Lu2Cu(SO4)2(TeO3)2 [#2] / r2SCAN+U / max. atomic-sphere spin moment m_s: 0.73 μ_B
Nb6FeGa2 [#189] / r²SCAN / G: 81.5 GPa / modulus of elasticity: 211 GPa / Poisson's ratio ν: 0.30 / crystallographic density D_x: 8.33 g/cc / B: 172 GPa / universal elastic anisotropy (A_U): 0.14